Simulation summary

[DFT-HSE06] HfZrO4 (No. 7), Ti_{Hf}-F_{O}, polar orthorhombic phase, Hf and Zr in alternate (001) planes, charge +2, spin 1/2, on the O site with 1 Hf and 2 Zr at a mean 2.11 Å, about C1 symmetry, nucleus: Zr with 7 O at 2.02 to 2.36 Å, 2.36 Å from the atom with the most spin (remark: hardly checked against measurements for such a metal; the isotropic part is numerically unsure by about 3 MHz; the isotropic part lacks core polarization): a_iso(⁹¹Zr) = 3.24 MHz
[PBEsol on HSE06 geometries] monoclinic ZrO2 (No. 14), Ca_{Zr}-C_{O}, charge -1, spin 1/2, on the O site with 3 Zr at a mean 2.09 Å, about C1 symmetry, nucleus: Zr with 6 O at 2.05 to 2.31 Å and 1 C at 2.25 Å, 2.25 Å from the atom with the most spin (remark: the isotropic part is numerically unsure by about 3 MHz; the isotropic part lacks core polarization): a_iso(⁹¹Zr) = 8.23 MHz